First-principles data

[hybrid DFT (HSE06)] Au2 S3 Sc2 Se1 (Cm): calculated minimum vertical band gap = 2.280 eV